First-principles data

crystal & space group & case & theory & remark & result \\
\hline
β-Si3N4(0001) with 6.0 OH and 6.0 NH per nm² & - & reaction O-H* + HfCp(NMe2)3 → O-Hf(C5H5)(NMe2)2* + HNMe2 (HfCp(NMe2)3 = (cyclopentadienyl)tris(dimethylamido)hafnium), 1.50 nm² cell, gas at 10 Pa & transition-state theory on ωB97M-V//r²SCAN+rVV10 & r2SCAN+rVV10 missed its lab check on sticking probabilities; an upper limit; no saddle was found; the slab has a lower form & log10 of the reactive sticking probability at 250 °C 0.0 \\
loss of one H atom from adsorbed AlH$_3$Cl to the Ir(111) surface, leaving AlH$_2$Cl* and H* & - & - & RPBE//rev-vdW-DF2 & a bond is so stretched that an adsorbate may be little more than its pieces; no saddle was found on the path & barrier along the proposed path, relative to the adsorbed reactant 0.17 eV \\
low-density a-InGaZnO$_4$ (ρ = 5.53 g/cm³) & - & O atom (neighbours Ga at 1.88 Å (which has 4 O), In at 2.04 Å (4 O), In at 2.07 Å (5 O); 2.35 Å from the defect) at an O vacancy (charge +2; the missing O was bonded to 2 In and 1 Ga; nearest metals In at 2.1 Å, In at 2.5 Å, Ga at 2.6 Å, Ga at 3.2 Å and Zn at 3.6 Å) & LAK ΔSCF on r²SCAN geometries & not checked against measurements; a learned potential made the glass; includes a lasting rearrangement of the glass; without the cell's charged background, about 0.2 eV higher per unit of positive charge & ΔE$_B$(O 1s) with respect to the pristine-film O average 0.60 eV \\
Hf & No. 194 & Cu diffusing interstitially & RPBE on r²SCAN geometries & the same calculation in r2SCAN missed its lab check; a lower path may be missing & energy of the highest transition state relative to the substitutional impurity 2.11 eV \\
gaseous AlH(SiH3) & - & name: hydrido(silyl)aluminium & ωB97M-V//ωB97X-D3(BJ) & - & Al 3p character of the orbital vacated on vertical ionization 50 %; Al 3s character of the orbital vacated on vertical ionization 20 %; Si 3p character of the orbital vacated on vertical ionization 10 %; H 1s character of the orbital vacated on vertical ionization 9 %; fraction of the orbital vacated by vertical ionization not spanned by the occupied free-atom shells 8 %; rms radius of the hole orbital for vertical ionization 2.0 Å \\
a shorted capacitor of tetragonal (P4mm) BaTiO3 (001) between Ir(001) electrodes & - & 16 cation planes thick, ending in TiO2 below and BaO above, fcc Ir strained to fit the film, abrupt single-domain model & PBEsol with a finer k-mesh on r²SCAN+rVV10 geometries & not checked against measurements & net energy change on reversing the polarization from down to up -0.50 J m-2 \\
Si–O bond cleavage in Si(OSiH$_3$)(OH)$_2$-OSiH$_3$ (a cluster model of SiO$_2$) by H$_2$F$_3$⁻ in aqueous solution & - & 3 additional explicit water molecules, 1 M etchant, associative mechanism & LC-ωPBE-D3(BJ)/SMD//B3LYP-D4 & this method missed its lab check; the change with temperature is unreliable & log10 of the Eyring rate constant per bond (s⁻¹) at 80 °C and 1 M etchant 2.0 \\
amorphous indium gallium zinc oxide with an atomic ratio of In:Ga:Zn = 4:2:3 & - & In atom (bonded to 5 O; 2.71 Å from the defect) at interstitial H (charge +1; as a hydroxyl; nearest metals Ga at 2.4 Å, Zn at 2.5 Å, In at 2.5 Å, Zn at 2.7 Å and In at 2.7 Å) & r2SCAN & not checked against measurements; a learned potential made the glass; without the cell's charged background, about 0.2 eV higher per unit of positive charge; with the core hole its sign may differ & In 1s binding energy shift without final-state effects, relative to the In average in the defect-free film -0.11 eV; change in the atom's initial-state In 1s binding energy on introducing the defect 0.21 eV \\